Simulation summary

Q: What does optB88-vdW//rev-vdW-DF2 give for HCOOH* + Cl* → HCOO* + HCl* over Rh(211) at an Cl precoverage of 5.6 per nm² (1.07 nm² surface supercell) (remark: the same calculation in rev-vdW-DF2 missed its lab check on clean surfaces' barriers; the saddle has no imaginary mode on a rigid slab)?
A: The transition-state energy relative to the separately adsorbed reactants is 0.45 eV, the reverse activation barrier from the separately adsorbed products is 0.08 eV and the coverage-induced shift of the transition-state energy from its clean-surface value, both relative to the gas phase is 0.96 eV.